DFT results

- NaCoZr2Cl11 [C2/m, #12]: PBEsol (remark: doubtful: it includes the strain energy of another functional's geometry) E_form -1.52 eV per atom
- MnLi [Pm-3m, #221]: r2SCAN (remark: not the ground state) density of states N(E) averaged over approximately E_F ± 0.2 eV 0.664 states/eV per atom, Fermi velocity averaged over the Fermi surface 5.280 10⁵ m/s, spin polarisation of the electronic states near the Fermi level -47.45 %, largest atomic spin magnetic moment 4.180 Bohr magnetons